Relaxed structures from a DFT study of Ru on Zn's site in MgZnSe2 (P-4m2)

They can include metastable forms and reference structures, such as a clean host or a free molecule. Learned potentials proposed many of the starting structures, and made any amorphous part.

A periodic cell (Mg12RuSe24Zn11, atomic moments summing to 1.7 μB), relaxed in r2SCAN+rVV10 with forces of up to 0.14 eV/Å left:
48
Lattice="-4.0806 -8.1612 -5.8158 4.0806 -8.1612 5.8158 -8.1612 4.0806 5.8158" pbc="T T T"
Mg -4.097 -8.137 -5.762
Zn -6.24 -6.115 -2.862
Ru -2.051 -6.117 -2.915
Se -2.057 -8.26 -1.635
Se -2.071 -3.977 -1.637
Se -2.034 -12.285 -1.508
Se -6.139 -8.188 -1.54
Se -6.176 -4.056 -1.509
Mg -4.078 -8.172 -0.053
Mg -4.09 -4.092 -0.055
Mg -4.085 -12.238 0.003
Mg 0.003 -12.238 0.04
Mg -8.141 -8.181 0.019
Mg -8.167 -4.064 0.084
Se -4.094 -10.189 1.516
Se -0.042 -10.152 1.499
Se -8.119 -6.152 1.537
Se -4.056 -6.134 1.485
Se -0.01 -6.131 1.475
Se -4.028 -2.057 1.487
Se 0.009 -2.083 1.481
Se -0.111 -14.262 1.617
Se -8.06 -2.026 1.633
Zn -6.113 -10.2 2.935
Zn -2.063 -10.186 2.907
Zn -10.193 -6.237 2.858
Zn -6.073 -6.153 2.913
Zn -2.028 -6.128 2.89
Zn -2.006 -2.056 2.881
Zn -5.992 -2.05 2.945
Se -6.102 -8.172 4.337
Se -2.059 -8.153 4.298
Se 2.03 -8.111 4.315
Se -6.071 -4.108 4.292
Se -2.021 -4.087 4.268
Se -6.089 0.003 4.305
Se -6.124 -12.213 4.356
Mg -8.175 -4.075 5.728
Mg -8.192 -0.019 5.736
Mg -0.022 -8.148 5.823
Mg -4.038 -4.073 5.818
Mg -4.067 -8.155 5.883
Se -4.077 -6.084 7.362
Se -0.069 -6.108 7.351
Se -4.068 -2.05 7.361
Zn -6.154 -5.994 8.673
Zn -6.135 -2.041 8.696
Zn -2.069 -6.092 8.781

A periodic cell (Mg12RuSe24Zn11, atomic moments summing to 3.4 μB), relaxed in r2SCAN+rVV10 with forces of up to 0.15 eV/Å left:
48
Lattice="-4.0806 -8.1612 -5.8158 4.0806 -8.1612 5.8158 -8.1612 4.0806 5.8158" pbc="T T T"
Zn -6.173 -6.122 -2.9
Ru -2.043 -6.118 -2.911
Se -2.05 -12.261 -1.529
Se -2.043 -8.253 -1.502
Se -6.122 -8.167 -1.526
Se -6.124 -4.077 -1.527
Se -2.048 -3.984 -1.501
Mg -8.154 -8.163 0.003
Mg -4.092 -8.166 0.011
Mg -8.159 -4.084 -0.004
Mg -4.096 -4.075 0.013
Mg 0.004 -4.076 0.007
Se -0.098 -14.28 1.497
Se -4.085 -10.208 1.527
Se -0.013 -10.206 1.519
Se -8.147 -6.123 1.522
Se -4.077 -6.122 1.526
Se -0.002 -6.123 1.519
Se -8.062 -2.034 1.507
Se -4.052 -2.032 1.527
Se 0.009 -2.036 1.521
Zn -6.121 -10.203 2.906
Zn -2.047 -10.201 2.906
Zn 2.026 -10.155 2.891
Zn -10.19 -6.164 2.893
Zn -6.114 -6.123 2.912
Zn -2.035 -6.122 2.904
Zn -6.063 -2.034 2.928
Zn -2.019 -2.046 2.906
Se -6.124 -12.232 4.298
Se -6.119 -8.166 4.291
Se -2.038 -8.16 4.283
Se 2.024 -8.139 4.288
Se -6.111 -4.085 4.295
Se -2.036 -4.084 4.285
Se -6.116 0.009 4.302
Mg -8.168 -8.154 5.798
Mg -0.009 -8.156 5.819
Mg 4.068 -8.166 5.801
Mg -4.075 -8.148 5.808
Mg -8.151 -4.086 5.82
Mg -4.071 -4.081 5.816
Mg -0.004 -4.083 5.816
Se -4.086 -6.114 7.342
Se -0.036 -6.118 7.343
Se -4.079 -2.042 7.34
Zn -2.058 -6.113 8.737
Zn -6.12 -2.039 8.714

A periodic cell (Mg12RuSe24Zn11, charge +2), relaxed in r2SCAN+rVV10:
48
Lattice="-4.0806 -8.1612 -5.8158 4.0806 -8.1612 5.8158 -8.1612 4.0806 5.8158" pbc="T T T"
Ru -2.052 -6.108 -2.916
Zn -6.207 -6.102 -2.81
Se -2.068 -8.096 -1.637
Se -2.05 -4.118 -1.638
Se -2.031 -12.223 -1.524
Se -6.136 -8.175 -1.547
Se -6.127 -4.032 -1.522
Mg -4.09 -12.207 -0.021
Mg -4.146 -8.13 0.012
Mg -8.187 -4.101 -0.023
Mg -4.126 -4.111 0.021
Se -4.062 -10.175 1.494
Se -0.02 -10.179 1.509
Se -8.144 -6.107 1.517
Se -4.065 -6.123 1.534
Se -0.01 -6.118 1.541
Se -4.107 -2.047 1.498
Se -0.043 -2.043 1.496
Se 0.055 -14.268 1.599
Se -8.233 -2.021 1.616
Zn -10.211 -6.202 2.789
Zn -6.113 -10.182 2.858
Zn -2.059 -10.156 2.898
Zn -6.106 -6.126 2.902
Zn -2.041 -6.118 2.936
Zn -2.075 -2.061 2.899
Zn -6.033 -2.039 3.012
Se -6.099 -12.213 4.254
Se -6.115 -8.165 4.267
Se -2.046 -8.161 4.314
Se 2.05 -8.152 4.303
Se -6.133 -4.096 4.293
Se -2.05 -4.073 4.286
Se -6.118 0.033 4.276
Mg -0.003 -8.153 5.815
Mg -8.128 -8.102 5.777
Mg -4.106 -8.099 5.788
Mg -4.077 -4.058 5.81
Mg -8.143 -4.041 5.821
Mg -8.124 -0.031 5.82
Mg -4.084 0.003 5.819
Se -4.039 -6.102 7.337
Se 0.045 -6.094 7.309
Se -4.086 -2.028 7.334
Zn -6.105 -6.003 8.609
Zn -1.988 -6.094 8.701
Zn -6.11 -2.028 8.709
Mg -4.033 -4.117 11.584

A periodic cell (Mg12RuSe24Zn11, charge +4), relaxed in r2SCAN+rVV10 with forces of up to 0.12 eV/Å left:
48
Lattice="-4.0806 -8.1612 -5.8158 4.0806 -8.1612 5.8158 -8.1612 4.0806 5.8158" pbc="T T T"
Ru -2.051 -6.12 -2.9
Zn -6.243 -6.126 -2.767
Se -2.042 -8.113 -1.691
Se -2.05 -4.132 -1.671
Se -2.054 -12.248 -1.522
Se -6.12 -8.191 -1.514
Se -6.076 -4.036 -1.517
Mg -8.165 -4.145 -0.076
Mg -4.146 -8.134 0.054
Mg 0.042 -8.148 0.065
Mg -4.126 -4.119 0.089
Se -4.039 -10.196 1.502
Se -0.01 -10.232 1.537
Se -8.157 -6.106 1.527
Se -4.102 -2.031 1.525
Se -0.071 -2.023 1.526
Se -4.067 -6.137 1.575
Se -0.029 -6.134 1.572
Se 0.054 -14.276 1.684
Se -8.244 -2.032 1.686
Zn -6.107 -10.182 2.824
Zn -10.23 -6.275 2.769
Zn -2.051 -10.162 2.903
Zn -6.118 -6.146 2.9
Zn -2.093 -2.077 2.935
Zn -2.048 -6.12 2.961
Zn -5.996 -2.046 3.049
Se -6.08 -12.203 4.229
Se -6.123 -8.19 4.256
Se -2.021 -8.18 4.324
Se 2.053 -8.152 4.306
Se -6.167 -4.119 4.286
Se -2.071 -4.086 4.314
Se -6.149 0.041 4.271
Mg -8.14 -8.098 5.735
Mg -4.1 -8.066 5.73
Mg 0.013 -8.148 5.827
Mg -4.109 -4.069 5.817
Mg -0.02 -4.062 5.802
Mg -4.105 -0.019 5.806
Mg -8.103 -0.034 5.876
Se 0.055 -6.098 7.329
Se -4.095 -2.038 7.343
Se -4.032 -6.13 7.357
Zn -6.099 -5.973 8.604
Zn -1.975 -6.093 8.702
Zn -6.116 -2.041 8.712
Mg -4.018 -4.149 11.54

A periodic cell (Mg12RuSe24Zn11, charge +4, atomic moments summing to 1.5 μB), relaxed in r2SCAN+rVV10 with forces of up to 0.12 eV/Å left:
48
Lattice="-4.0806 -8.1612 -5.8158 4.0806 -8.1612 5.8158 -8.1612 4.0806 5.8158" pbc="T T T"
Ru -2.054 -6.121 -2.896
Zn -6.294 -6.104 -2.748
Se -2.051 -8.104 -1.674
Se -2.053 -4.148 -1.665
Se -2.054 -12.254 -1.509
Se -6.117 -8.188 -1.545
Se -6.096 -4.032 -1.518
Mg -8.171 -4.148 -0.055
Mg -4.169 -8.147 0.056
Mg -4.16 -4.13 0.093
Se -4.047 -10.198 1.501
Se -0.024 -10.22 1.543
Se -8.145 -6.109 1.532
Se -4.093 -2.046 1.511
Se -0.059 -2.042 1.53
Se -4.053 -6.151 1.563
Se -0.021 -6.134 1.563
Se 0.07 -14.296 1.663
Se -8.262 -2.016 1.673
Zn -6.107 -10.19 2.832
Zn -10.215 -6.313 2.753
Zn -2.072 -10.154 2.914
Zn -6.102 -6.152 2.903
Zn -2.089 -2.088 2.94
Zn -2.039 -6.131 2.965
Zn -5.946 -2.044 3.07
Se -6.084 -12.201 4.246
Se -6.117 -8.194 4.26
Se -2.028 -8.175 4.328
Se 2.049 -8.133 4.311
Se -6.163 -4.118 4.275
Se -2.07 -4.094 4.306
Se -6.137 0.044 4.267
Mg -8.134 -8.077 5.737
Mg -4.101 -8.054 5.74
Mg -8.102 3.984 5.73
Mg 0.005 -8.158 5.83
Mg -4.106 -4.065 5.811
Mg -0.03 -4.058 5.806
Mg -4.091 -0.004 5.808
Mg -8.105 -4.063 5.875
Mg -8.083 -0.04 5.871
Se 0.043 -6.103 7.315
Se -4.087 -2.033 7.329
Se -4.039 -6.122 7.366
Zn -6.107 -5.918 8.583
Zn -1.972 -6.082 8.706
Zn -6.102 -2.03 8.697

A periodic cell (Mg12RuSe24Zn11, charge -2, atomic moments summing to 1.8 μB), relaxed in r2SCAN+rVV10 with forces of up to 0.16 eV/Å left:
48
Lattice="-4.0806 -8.1612 -5.8158 4.0806 -8.1612 5.8158 -8.1612 4.0806 5.8158" pbc="T T T"
Zn -2.025 -10.219 -2.836
Zn -6.34 -6.003 -2.713
Se -2.022 -8.111 -1.634
Se -2.112 -4.181 -1.599
Se -1.994 -12.283 -1.497
Se -6.139 -8.155 -1.477
Se -6.351 -4 -1.329
Mg -4 -8.126 -0.075
Mg -4.108 -4.053 -0.063
Mg -0.118 -4.085 -0.059
Mg -4.04 -12.25 0.011
Mg -0.06 -8.175 -0.036
Mg -8.169 -8.125 0.039
Mg -11.852 -3.931 0.244
Mg -8.618 -3.92 0.246
Se -4.046 -10.168 1.487
Se -8.15 -6.111 1.55
Se -4.053 -6.104 1.51
Se 0.042 -6.13 1.52
Se 0.05 -2.081 1.519
Se -3.991 -2.037 1.538
Se -0.398 -14.195 1.59
Se -0.016 -10.18 1.564
Se -7.869 -1.925 1.572
Ru -10.251 -2.388 2.083
Zn -6.112 -10.212 2.835
Zn -6.098 -6.12 2.881
Zn -2 -6.112 2.886
Zn -1.959 -2 2.894
Zn -2.05 -10.242 2.968
Zn 2.017 -10.234 3.044
Zn 2.065 -6.195 2.971
Zn -5.96 -2.015 3.009
Se -6.149 -12.294 4.089
Se -6.112 -8.189 4.262
Se -1.98 -8.133 4.289
Se -6.096 -4.108 4.319
Se -2.005 -4.067 4.291
Se -6.121 0.044 4.346
Se 2.209 -8.177 4.389
Mg -4.06 -8.195 5.787
Mg 0.104 -8.167 5.803
Mg -4.052 -4.103 5.821
Mg -8.107 -8.183 5.891
Se -4.177 -6.15 7.297
Se -0.077 -6.139 7.325
Se -4.098 -2.042 7.311
Zn -2.134 -6.191 8.619

A periodic cell (Mg12RuSe24Zn11, charge -4), relaxed in r2SCAN+rVV10 with forces of up to 0.25 eV/Å left:
48
Lattice="-4.0806 -8.1612 -5.8158 4.0806 -8.1612 5.8158 -8.1612 4.0806 5.8158" pbc="T T T"
Mg -4.006 -8.172 -5.638
Se -3.93 -6.139 -4.077
Zn -6.072 -6.116 -2.949
Ru -2.103 -6.134 -1.914
Se -2.115 -8.672 -1.731
Se -2.077 -3.599 -1.74
Se -6.081 -8.219 -1.613
Se -6.119 -4.06 -1.531
Se -1.949 -12.254 -1.424
Mg -0.305 -4.641 -0.374
Mg -3.835 -7.6 -0.338
Mg -0.38 -7.617 -0.321
Mg -3.813 -4.615 -0.323
Mg -4.029 -12.117 0.05
Mg -8.083 -4.004 0.125
Mg 0.01 -12.241 0.241
Se -0.117 -9.911 1.338
Se -0.035 -2.347 1.256
Se -4.047 -2.238 1.415
Se -4.084 -10.014 1.489
Se -8.043 -6.213 1.457
Se -4.145 -6.124 1.795
Se 0.091 -6.119 1.766
Se -8.294 -2.074 1.769
Zn -10.254 -6.401 2.602
Zn -6.074 -2.088 2.796
Zn -1.976 -2.083 2.751
Zn -6.031 -10.178 2.945
Zn -2.035 -10.169 2.874
Zn -2.012 -6.131 3.005
Zn -6.166 -6.121 3.121
Zn 2.1 -6.114 3.089
Se -1.986 -4.02 4.33
Se -6.105 -0.052 4.279
Se -6.065 -12.233 4.361
Se -2.04 -8.193 4.409
Se 2.141 -8.138 4.394
Se -6.181 -4.02 4.398
Se -6.135 -8.2 4.46
Mg -4.011 -0.062 5.733
Mg -4.064 -4.004 5.785
Mg 0.056 -8.256 5.865
Mg -4.071 -8.264 6.004
Se -0.007 -6.104 7.313
Se -4.002 -6.033 7.284
Se -4.043 -2.02 7.402
Zn -6.222 -5.838 8.452
Zn -2.018 -6.127 8.783

A periodic cell (Mg12RuSe24Zn11, charge -3, atomic moments summing to 1.1 μB), relaxed in r2SCAN+rVV10 with forces of up to 0.17 eV/Å left:
48
Lattice="-4.0806 -8.1612 -5.8158 4.0806 -8.1612 5.8158 -8.1612 4.0806 5.8158" pbc="T T T"
Mg -4.005 -8.172 -5.693
Zn -6.077 -6.126 -2.969
Ru -2.079 -6.135 -1.918
Se -2.103 -8.617 -1.7
Se -2.082 -3.658 -1.709
Se -6.071 -8.207 -1.598
Se -6.09 -4.075 -1.546
Se -1.973 -12.238 -1.444
Mg -0.255 -4.584 -0.294
Mg -3.875 -7.696 -0.223
Mg -0.329 -7.666 -0.239
Mg -3.86 -4.519 -0.203
Mg -4.041 -12.136 0.052
Mg -8.074 -4.021 0.073
Mg 0.004 -12.238 0.19
Se -0.104 -9.939 1.347
Se -0.034 -2.309 1.278
Se -4.033 -2.22 1.422
Se -4.071 -10.021 1.483
Se -8.065 -6.195 1.463
Se 0.112 -14.303 1.662
Se -8.229 -2.077 1.681
Se -4.144 -6.118 1.792
Se 0.083 -6.11 1.769
Zn -10.255 -6.379 2.615
Zn -6.066 -2.091 2.794
Zn -1.977 -2.084 2.777
Zn -6.04 -10.173 2.925
Zn -2.027 -10.17 2.876
Zn -2.014 -6.122 3.021
Zn -6.19 -6.114 3.109
Zn 2.116 -6.114 3.079
Se -6.057 -12.234 4.326
Se -2.004 -4.024 4.341
Se -6.107 -0.059 4.276
Se -6.134 -8.193 4.427
Se -2.031 -8.188 4.39
Se 2.127 -8.156 4.366
Se -6.184 -4.019 4.388
Mg -4.017 -0.053 5.74
Mg -4.082 -4.016 5.802
Mg 0.055 -8.243 5.857
Mg -4.067 -8.248 5.957
Se -4.023 -6.056 7.295
Se -0.011 -6.112 7.315
Se -4.05 -2.017 7.393
Zn -6.219 -5.867 8.46
Zn -2.026 -6.137 8.775

A periodic cell (Mg12RuSe24Zn11, charge -1, atomic moments summing to 2.5 μB), relaxed in r2SCAN+rVV10:
48
Lattice="-4.0806 -8.1612 -5.8158 4.0806 -8.1612 5.8158 -8.1612 4.0806 5.8158" pbc="T T T"
Zn -2.029 -10.213 -2.885
Zn -6.151 -6.125 -2.948
Ru -2.042 -6.122 -2.91
Se -2.044 -12.261 -1.528
Se -6.126 -8.163 -1.53
Se -2.039 -8.246 -1.484
Se -6.137 -4.09 -1.541
Se -2.047 -4 -1.482
Mg -0.024 -16.308 0.017
Mg -0.01 -12.247 0.012
Mg -8.154 -8.16 0
Mg -4.072 -8.17 -0.014
Mg -8.152 -4.069 0.018
Mg -4.086 -4.071 -0.021
Mg -0.013 -4.067 -0.015
Se -0.091 -14.276 1.484
Se -4.097 -10.207 1.533
Se -0.005 -10.196 1.529
Se -8.147 -6.13 1.527
Se -4.078 -6.119 1.517
Se 0.011 -6.119 1.509
Se -8.069 -2.037 1.488
Se -4.044 -2.034 1.52
Se 0.023 -2.04 1.525
Zn -6.123 -10.209 2.93
Zn -2.043 -10.206 2.905
Zn 2.017 -10.189 2.944
Zn -6.11 -6.119 2.913
Zn -2.026 -6.118 2.886
Zn -6.089 -2.037 2.878
Zn -2.009 -2.034 2.895
Se -6.131 -12.242 4.313
Se -6.117 -8.159 4.3
Se -2.043 -8.15 4.274
Se 2.025 -8.134 4.291
Se -6.101 -4.078 4.293
Se -2.031 -4.08 4.281
Se -6.112 -0.002 4.297
Mg -4.069 -8.166 5.834
Mg -0.012 -8.158 5.813
Mg -8.166 -4.092 5.8
Mg -4.067 -4.084 5.816
Mg 0.003 -4.082 5.816
Se -4.102 -6.109 7.349
Se -0.059 -6.12 7.339
Se -4.074 -2.042 7.342
Zn -2.077 -6.119 8.744
Zn -6.122 -2.038 8.72

A periodic cell (Mg12RuSe24Zn11, charge +1, atomic moments summing to 0.8 μB), relaxed in r2SCAN+rVV10 with forces of up to 0.15 eV/Å left:
48
Lattice="-4.0806 -8.1612 -5.8158 4.0806 -8.1612 5.8158 -8.1612 4.0806 5.8158" pbc="T T T"
Zn -6.282 -6.116 -2.831
Se -2.052 -8.087 -1.633
Se -2.059 -4.155 -1.625
Se -2.045 -12.223 -1.528
Se -6.146 -8.183 -1.535
Se -6.158 -4.049 -1.52
Mg -4.091 -12.225 -0.003
Mg -0.008 -12.217 -0.003
Mg -8.148 -8.175 0.037
Mg -4.114 -8.139 -0.024
Mg -8.162 -4.085 0.038
Mg -4.118 -4.127 -0.017
Mg -0.018 -0.006 0
Se -4.084 -10.176 1.503
Se -0.04 -10.171 1.5
Se -8.121 -6.125 1.547
Se -4.071 -6.135 1.527
Se -0.003 -6.127 1.525
Se -4.02 -2.067 1.48
Se -0.01 -2.066 1.484
Se -0.126 -14.271 1.604
Se -8.048 -2.031 1.635
Zn -10.2 -6.161 2.824
Ru -10.212 -2.037 2.771
Zn -6.109 -10.194 2.915
Zn -2.069 -10.177 2.9
Zn -6.085 -6.147 2.94
Zn -2.036 -6.126 2.913
Zn -2.017 -2.064 2.905
Zn -5.945 -2.049 2.979
Se -6.117 -12.211 4.332
Se -6.106 -8.181 4.333
Se -2.05 -8.163 4.298
Se 2.022 -8.17 4.296
Se -6.078 -4.099 4.304
Se -2.035 -4.088 4.283
Se -6.086 0.007 4.303
Mg -0.019 -8.155 5.823
Mg -4.062 -8.137 5.842
Mg -4.046 -4.078 5.838
Mg -8.138 -4.047 5.78
Mg -8.143 -0.044 5.783
Se -0.059 -6.106 7.334
Se -4.075 -6.111 7.37
Se -4.074 -2.047 7.371
Zn -6.147 -6.076 8.657
Zn -6.121 -2.04 8.72
Zn -2.054 -6.096 8.769

A periodic cell (Mg12RuSe24Zn11, charge +1, atomic moments summing to 2.6 μB), relaxed in r2SCAN+rVV10 with forces of up to 0.16 eV/Å left:
48
Lattice="-4.0806 -8.1612 -5.8158 4.0806 -8.1612 5.8158 -8.1612 4.0806 5.8158" pbc="T T T"
Mg -4.075 -8.154 -5.789
Ru -2.057 -6.12 -2.876
Zn -6.276 -6.108 -2.809
Se -2.058 -8.274 -1.672
Se -2.07 -3.97 -1.659
Se -2.031 -12.288 -1.504
Se -6.133 -8.191 -1.534
Se -6.167 -4.042 -1.487
Mg 0.015 -12.232 0.02
Mg -4.097 -8.167 -0.027
Mg -4.105 -4.099 -0.012
Mg -8.186 -4.085 0.059
Se -4.08 -10.192 1.511
Se -0.047 -10.167 1.502
Se -8.111 -6.156 1.523
Se -4.051 -6.139 1.499
Se -0.017 -6.136 1.494
Se -4.035 -2.055 1.501
Se -0.003 -2.077 1.483
Se -0.103 -14.271 1.67
Se -8.085 -2.034 1.679
Zn -10.182 -6.291 2.804
Zn -6.117 -10.206 2.903
Zn -2.069 -10.179 2.918
Zn -6.075 -6.165 2.912
Zn -2.034 -6.136 2.913
Zn -2.013 -2.065 2.901
Zn -5.975 -2.057 2.986
Se -6.119 -12.218 4.329
Se -6.108 -8.191 4.32
Se -2.06 -8.164 4.316
Se 2.035 -8.112 4.324
Se -6.088 -4.123 4.292
Se -2.026 -4.093 4.273
Se -6.1 0.003 4.307
Mg -0.02 -8.148 5.832
Mg -8.158 -4.071 5.76
Mg -4.046 -4.088 5.812
Mg -0.009 -4.076 5.816
Mg -8.171 -0.031 5.769
Mg -4.064 -0.035 5.827
Mg -4.086 -8.152 5.857
Se -4.076 -2.062 7.349
Se -4.072 -6.103 7.357
Se -0.049 -6.106 7.353
Zn -6.143 -5.95 8.636
Zn -6.124 -2.044 8.694
Zn -2.056 -6.105 8.765

A periodic cell (Mg12RuSe24Zn11, charge +3, atomic moments summing to 0.8 μB), relaxed in r2SCAN+rVV10:
48
Lattice="-4.0806 -8.1612 -5.8158 4.0806 -8.1612 5.8158 -8.1612 4.0806 5.8158" pbc="T T T"
Ru -2.053 -6.106 -2.918
Zn -6.234 -6.106 -2.785
Se -2.058 -8.093 -1.678
Se -2.05 -4.121 -1.668
Se -2.046 -12.225 -1.529
Se -6.125 -8.179 -1.54
Se -6.102 -4.027 -1.521
Mg -8.177 -4.118 -0.057
Mg -4.155 -8.129 0.038
Mg -4.133 -4.111 0.057
Se -4.051 -10.183 1.49
Se -0.02 -10.2 1.514
Se -8.143 -6.097 1.514
Se -4.062 -6.125 1.544
Se -4.106 -2.037 1.506
Se -0.056 -2.025 1.504
Se 0.053 -14.264 1.641
Se -0.021 -6.117 1.552
Se -8.236 -2.02 1.661
Zn -6.109 -10.179 2.836
Zn -10.215 -6.235 2.763
Zn -2.061 -10.153 2.897
Zn -6.105 -6.134 2.898
Zn -2.047 -6.116 2.948
Zn -2.084 -2.067 2.912
Zn -6.005 -2.038 3.037
Se -6.091 -12.201 4.241
Se -6.116 -8.175 4.255
Se -2.035 -8.166 4.313
Se 2.047 -8.146 4.298
Se -6.149 -4.106 4.288
Se -2.062 -4.075 4.291
Se -6.129 0.043 4.276
Mg -8.132 -8.087 5.739
Mg -4.103 -8.075 5.749
Mg 0 -8.146 5.82
Mg -4.089 -4.061 5.81
Mg -0.021 -4.049 5.793
Mg -8.107 -0.027 5.848
Mg -4.086 -0.002 5.812
Mg -8.127 -4.044 5.851
Se -4.035 -6.116 7.343
Se 0.049 -6.091 7.315
Se -4.09 -2.03 7.332
Zn -6.104 -5.978 8.594
Zn -1.98 -6.087 8.702
Zn -6.11 -2.026 8.701
Mg -4.028 -4.132 11.55

A periodic cell (Mg24RuSe48Zn23, atomic moments summing to 3.4 μB), relaxed in r2SCAN+rVV10:
96
Lattice="0 8.1612 11.6317 8.1612 -12.2419 0 8.1612 12.2419 0" pbc="T T T"
Mg 12.243 -4.078 0
Mg 4.083 0.004 0.002
Mg 8.159 0.004 0
Se 8.086 -10.201 1.521
Se 8.158 -6.119 1.521
Se 4.085 -2.04 1.522
Se 8.162 -2.036 1.524
Se 12.245 -2.036 1.524
Se 4.154 2.045 1.526
Se 8.182 2.043 1.524
Se 12.222 2.041 1.524
Se 4.08 6.123 1.524
Se 8.159 6.12 1.523
Se 12.24 6.119 1.523
Se 8.161 10.201 1.523
Zn 6.12 -6.122 2.904
Zn 10.196 -6.073 2.897
Zn 6.123 -2.04 2.906
Zn 10.203 -2.021 2.901
Ru 2.037 2.042 2.906
Zn 6.167 2.041 2.921
Zn 10.202 2.039 2.912
Zn 14.237 2.041 2.92
Zn 6.12 6.122 2.905
Zn 10.2 6.103 2.901
Zn 6.123 10.203 2.906
Zn 10.206 10.159 2.895
Se 6.122 -4.082 4.286
Se 10.199 -4.046 4.288
Se 6.125 -0.003 4.293
Se 10.203 0.008 4.295
Se 14.281 -0.001 4.292
Se 6.122 4.084 4.292
Se 10.2 4.073 4.292
Se 14.279 4.085 4.291
Se 2.037 4.156 4.292
Se 10.202 8.131 4.285
Se 6.12 8.162 4.286
Se 10.201 12.17 4.292
Mg 8.156 -8.152 5.817
Mg 8.16 -4.078 5.815
Mg 4.083 -0.003 5.815
Mg 8.164 -0.002 5.82
Mg 12.241 -0.003 5.82
Mg 4.08 4.091 5.815
Mg 8.161 4.085 5.818
Mg 12.239 4.082 5.816
Mg 4.078 8.164 5.813
Mg 8.161 8.161 5.811
Mg 12.24 8.159 5.812
Mg 8.158 12.237 5.817
Se 8.159 -6.116 7.348
Se 8.162 -2.041 7.347
Se 4.072 2.045 7.326
Se 8.164 2.042 7.342
Se 12.242 2.041 7.343
Se 4.081 6.128 7.346
Se 8.162 6.123 7.342
Se 12.241 6.12 7.341
Se 4.082 10.2 7.346
Se 8.155 10.198 7.344
Se 12.246 10.199 7.341
Se 8.167 14.286 7.328
Zn 6.121 -2.042 8.724
Zn 10.203 -2.042 8.726
Zn 6.115 2.042 8.711
Zn 10.202 2.035 8.729
Zn 2.041 6.126 8.727
Zn 6.122 6.121 8.72
Zn 10.202 6.121 8.722
Zn 14.279 6.12 8.723
Zn 6.12 10.199 8.729
Zn 10.201 10.2 8.717
Zn 6.127 14.284 8.716
Zn 10.201 14.283 8.718
Se 6.116 0.005 10.095
Se 10.202 -0.007 10.115
Se 2.04 4.081 10.103
Se 6.119 4.078 10.098
Se 10.201 4.08 10.106
Se 14.282 4.079 10.101
Se 2.041 8.167 10.116
Se 6.12 8.156 10.105
Se 10.2 8.162 10.103
Se 14.279 8.159 10.103
Se 6.123 12.248 10.1
Se 10.202 12.243 10.098
Mg 8.153 0.001 11.626
Mg 4.082 4.08 11.629
Mg 8.156 4.085 11.629
Mg 12.239 8.164 11.63
Mg 16.316 8.159 11.629
Mg 4.086 12.245 11.63
Mg 8.162 12.242 11.629
Mg 12.24 12.24 11.629
Mg 8.159 16.323 11.63

A periodic cell (Mg24RuSe48Zn23, charge +2), relaxed in r2SCAN+rVV10:
96
Lattice="0 8.1612 11.6317 8.1612 -12.2419 0 8.1612 12.2419 0" pbc="T T T"
Mg 8.166 4.087 0.007
Mg 12.239 4.089 0.008
Se 8.153 -6.12 1.519
Se 4.1 -2.036 1.52
Se 8.167 -2.045 1.521
Se 12.238 -2.043 1.519
Se 8.147 2.037 1.524
Se 12.255 2.039 1.524
Se 4.101 6.123 1.518
Se 8.171 6.128 1.526
Se 12.24 6.129 1.528
Se 8.145 10.209 1.516
Se 8.233 -10.199 1.592
Se 3.997 2.043 1.603
Zn 10.208 -6.025 2.81
Zn 10.202 10.109 2.8
Zn 6.105 -6.101 2.897
Zn 6.146 -2.062 2.9
Zn 10.203 -2.039 2.896
Ru 2.031 2.041 2.919
Zn 10.201 2.043 2.926
Zn 6.148 6.143 2.9
Zn 10.204 6.124 2.905
Zn 6.098 10.181 2.895
Zn 6.216 2.038 3.003
Zn 14.189 2.041 3
Se 2.037 0.06 4.215
Se 2.042 4.018 4.222
Se 6.123 -4.082 4.287
Se 10.206 -4.098 4.287
Se 6.118 -0.018 4.286
Se 10.2 -0.007 4.282
Se 14.282 -0.017 4.284
Se 6.124 4.097 4.287
Se 10.204 4.091 4.292
Se 14.286 4.098 4.287
Se 6.125 8.163 4.284
Se 10.203 8.188 4.29
Mg 8.158 -4.082 5.808
Mg 8.174 0.003 5.821
Mg 12.225 0.003 5.82
Mg 8.176 4.089 5.834
Mg 12.232 4.088 5.833
Mg 4.091 8.162 5.808
Mg 8.155 8.162 5.814
Mg 12.25 8.162 5.814
Mg 4.134 0.021 5.85
Mg 4.145 4.054 5.859
Mg 16.264 4.054 5.86
Mg 8.099 12.258 5.854
Se 8.181 -6.126 7.326
Se 8.161 -2.043 7.329
Se 8.157 2.038 7.341
Se 12.248 2.038 7.34
Se 4.071 6.116 7.325
Se 8.167 6.135 7.344
Se 12.243 6.132 7.343
Se 4.086 10.199 7.329
Se 8.175 10.207 7.332
Se 12.229 10.212 7.327
Se 4.076 2.033 7.369
Se 8.165 14.273 7.368
Zn 6.124 -2.034 8.703
Zn 10.204 -2.038 8.689
Zn 6.141 2.039 8.743
Zn 10.203 2.058 8.706
Zn 2.046 6.103 8.717
Zn 6.123 6.121 8.709
Zn 10.205 6.128 8.729
Zn 14.287 6.122 8.706
Zn 6.12 10.206 8.708
Zn 10.203 10.203 8.732
Zn 6.1 14.281 8.742
Zn 10.2 14.279 8.758
Se 6.123 -0.019 10.118
Se 10.206 -0.006 10.08
Se 2.042 4.086 10.11
Se 6.118 4.088 10.097
Se 10.203 4.079 10.1
Se 14.289 4.088 10.096
Se 2.047 8.168 10.079
Se 6.114 8.174 10.105
Se 10.205 8.169 10.108
Se 14.292 8.177 10.099
Se 6.121 12.226 10.121
Se 10.203 12.235 10.114
Mg 8.187 0.058 11.584
Mg 4.087 4.07 11.619
Mg 8.16 4.097 11.609
Mg 12.245 4.097 11.607
Mg 0.022 8.109 11.577
Mg 4.065 8.112 11.589
Mg 8.164 8.154 11.626
Mg 12.244 8.157 11.626
Mg 4.061 12.297 11.59
Mg 8.157 16.311 11.617
